Calculated properties

According to r²SCAN+rVV10, the reaction Mo(CO)6 → Mo(CO)6* (between the inhibitors) at a full inhibitor layer of ethanol (bound by EtOH → C2H5O* + ½ H2; 6.7 per nm²) on clean W(110) surface (1.48 nm² supercell) (remark: not checked against measurements; the inhibitors move aside, over an unknown barrier; the top may be a constrained point on the way into the layer) has an apparent barrier (transition state vs. separated reactants) of 2.13 eV and an activation barrier from the adsorbed state of 2.55 eV.

At the r²SCAN+rVV10 level, the reaction MoCl5 → MoCl4* + Cl* at a full inhibitor layer of acetic acid (bound by AcOH → C2H3O2* + ½ H2; 7.6 per nm²), less one molecule per cell, on clean Ru(0001) surface (1.57 nm² supercell) (remark: not checked against measurements; from a constrained structure, not a true saddle; the inhibitors move aside, over an unknown barrier; the top may be a constrained point on the way into the layer) shows an apparent barrier (transition state vs. separated reactants) of -1.41 eV and a ΔETS, inhibited minus uninhibited surface, each at its best site of 4.41 eV.

At the HSE06-D3(BJ)//r²SCAN+rVV10 level, the reaction [C4H9O3P]H* + HfI4 → [C4H9O3P]HfI3* + HI at a full inhibitor layer of butylphosphonic acid (bound by BuPO3H2 + OH* → PC4H10O3* + H2O; 3.4 per nm²) on a-SiO2 slab with 4.1 surface OH per nm² (1.45 nm² supercell) (remark: not checked against measurements; one patch of a glass that a learned potential made; the slab has a lower form) shows an apparent barrier (transition state vs. separated reactants) of -1.72 eV and an activation barrier from the adsorbed state of 0.31 eV.

According to HSE06-D3(BJ)//r²SCAN+rVV10, the reaction Ru(tmm)(CO)3 → Ru(tmm)(CO)2* + CO (Ru(tmm)(CO)3 = tricarbonyl(trimethylenemethane)ruthenium) at a full inhibitor layer of benzotriazole (bound by benzotriazole + NH2* → C6H4N3* + NH3; 3.4 per nm²) on a-Si3N4 with an areal density of 4.3 per nm² for NH2 and 4.3 per nm² for NH (1.16 nm² supercell) (remark: not checked against measurements; from a constrained structure, not a true saddle; its edge-sharing tetrahedra may be unusually reactive; one patch of a glass that a learned potential made; the slab has a lower form) has an apparent barrier (transition state vs. separated reactants) of 3.16 eV, an activation barrier from the adsorbed state of 3.79 eV and a ΔETS, inhibited minus uninhibited surface, each at its best site of 2.32 eV.